First-principles data

1. Y3Sc2AlN6 [P3m1], neutral antisite scandium on the yttrium sublattice (ScY) (site 2 of 3), 36-atom cell, chemical potentials of the pure elements: DFT-r2SCAN formation energy -0.44 eV